DFT (r2SCAN) gives Ga₄N₃P(112̄0) (No. 160) (8.3 Å film) an electron affinity (EA) of 4.24 eV.
DFT (r2SCAN) gives a neutral V_C center (next to 1 Mo and 3 Ti) in Mo₂TiSiC₄ (No. 156) (32-atom cell) (remark: doubtful: the cell, or its vacuum, may be too small for this result) a mean outward relaxation of the nearest neighbours around the defect of 0.011 angstrom and a largest displacement magnitude among host-lattice atoms of 0.589 angstrom.
mBJ gives a S_N center (4-fold site) in Li₃H₃N₂ (No. 6) (1 in 8) a largest atomic spin magnetic moment of 0.046 Bohr magnetons.
rVV10 predicts that Ba substituting for Rb in RbO8 (P-1) (16.7% Ba) has a unit cell dimension a of 5.243 angstrom, a lattice parameter b of 5.269 angstrom, a lattice constant c of 5.490 angstrom, a ⟨d⟩ from the doped site to its 20 NNs of 3.094 angstrom and a relative variation of the volume per atom of -0.792 %.